| compound | case | method | remark | Ea of the reverse step, with the products adsorbed apart as the reference [eV] |
|---|---|---|---|---|
| step HCOOH* + F* → HCOO* + HF* on Ru(0001) with a preadsorbed F coverage of 11.8 nm⁻² | slab area 1.02 × 10⁻¹⁴ cm² per cell | rev-vdW-DF2 | this method missed its lab check on clean surfaces' barriers; an adsorbed state may be short-lived; only an estimate, as no saddle converged | 1.23 |